First-principles data

* NaSb7Te2 [R-3m]: r2SCAN+rVV10 volume per atom 29.9 Å³ per atom
* HgNiBr4 [R-3m]: r2SCAN+rVV10 ΔH_f -0.57 eV atom⁻¹
* HfGeSe [P4/nmm]: r2SCAN meta-GGA theoretical bandgap energy 0.00 eV
* chalcopyrite CdGeP2 [I-42d]: r2SCAN meta-GGA theoretical Kane parameter E_p for the transition across the lowest direct bandgap 4.36 eV, theoretical blueshift of the optical absorption onset from the electronic band gap 0.24 eV
* BaNdO(BO3) [Amm2]: r2SCAN meta-GGA minimum principal piezoelectric strain coefficient for a field along the polar axis -7.9 pC/N, maximum thickness-shear electromechanical coupling coefficient k² 9.1 %, max. clamped-film piezoelectric constant e31,f 1.39 C m⁻², maximum piezoelectric energy-harvesting FOM (e31,f)²/(ε_0ε_r) 9.8 GPa
* YPaPt4 [P4/mmm]: r2SCAN meta-GGA volume per atom 19.5 Å³ per atom
* Ba2Pd [P-3m1]: linear response in PBEsol electron-phonon coupling parameter λ_el-ph 0.12
* AgAu(SeO4)2 [P-1]: r2SCAN+rVV10 theoretical bandgap energy 0.47 eV
* CaCuH3 [Pm-3m]: anisotropic Eliashberg theory in PBEsol superconducting transition temperature from anisotropic Eliashberg theory 0.0 K
* Ac3CuSnO7 [P63]: r2SCAN meta-GGA net spin moment 0.00 μB/atom
* LiBiO2 [Ibam]: r2SCAN+D4 electron DOS mass 1.65 m0, minimum energy separation to the next conduction band for states near the CBM 0.00 eV, electron effective mass in the lightest direction 0.18 m0, energy of the next band above the CBM at the same k-point, relative to the CBM 0.17 eV, m*_DOS,h 3.39 m0, minimum splitting between the top two valence bands near the VBM 0.20 eV
* AgHgAuI4 [I-4]: r2SCAN+rVV10 volume per atom 35.8 Å³ per atom
* BaAgSn3 [I4mm]: DFT (PBEsol) net spin moment 0.00 μB/atom
* Li2SiP2 [I-42d]: r2SCAN+rVV10 ΔH_f -0.60 eV atom⁻¹
* Mg6PdPt [P4/mmm]: r2SCAN meta-GGA bandwidth of hyperbolic dispersion 0.00 eV, chroma 11, CIELAB L* 79, redness (a*) -9, CIELAB b* -7, lowest plasma energy E_p over electric-field directions 7.03 eV
* Ba2N [R-3m]: r2SCAN+D3 difference between the maximum and minimum plasma frequencies 1.87 eV
* Cu2AlRhO4 [P2/m]: r2SCAN meta-GGA crystallographic density D_x 6.18 g/cm³, energy relative to competing phases 1 meV atom⁻¹, E_coh per atom 5.07 eV atom⁻¹
* BiW2O6 [P4/mmm]: r2SCAN meta-GGA v_F (rms) 5.37 10⁵ m/s
* Hg4As2BrCl [Pmma]: r2SCAN+rVV10 volume per atom 29.1 Å³ per atom
* Y4PdTe4 [P-43m]: r2SCAN meta-GGA net spin moment 0.00 μB/atom
* Ba2PtO [I4/mcm]: HSE06 hybrid DFT net spin moment 0.00 μB/atom
* PdAs3 [Im-3], wavelength: 633, thickness: 10: PBEsol, from the optical spectrum free-carrier plasma frequency ω_p 3.33 eV
* Li3Bi3Se2S4 [C2/m]: r2SCAN+rVV10 ΔH_f -0.84 eV atom⁻¹
* Hf2N2S [P-3m1]: r2SCAN meta-GGA electronic contribution to the dielectric constant 7.93
* Nb3N5 [Cmcm]: HSE06 hybrid DFT theoretical bandgap energy 1.73 eV
* CsBaBi [P4/nmm]: r2SCAN+rVV10 net spin moment 0.00 μB/atom
* Zr2GeTe2 [R-3m]: phonons alone in r2SCAN, at 300 K r2SCAN electron mean free path at 300 K 12.1 nm
* Zn5Se4I2 [P-4m2]: r2SCAN meta-GGA largest principal effective mass of holes 7.17 m0, separation ΔE between the top valence band and the next lower band at the hole band edge 0.00 eV, minimum energy separation to the next conduction band for states near the CBM 1.04 eV, minimum splitting between the top two valence bands near the VBM 0.00 eV, average intralayer effective mass of electrons at the r²SCAN level 0.18 m0
* Cs2CdTe2 [Pbam]: r2SCAN+rVV10 ΔH_f -0.94 eV atom⁻¹
* RbK2Li(SO4)2 [P-3m1]: r2SCAN meta-GGA volume per atom 14.1 Å³ per atom
* KGeP [P63mc]: r2SCAN+rVV10 ΔH_f -0.39 eV atom⁻¹
* BaHfN2 [P4/nmm]: r2SCAN meta-GGA electronic contribution to the dielectric constant 6.50, frequency of the softest optical mode at the Brillouin-zone center 71 1/cm, highest Γ-point phonon frequency including LO–TO splitting 748 1/cm, mean polar phonon frequency 98 1/cm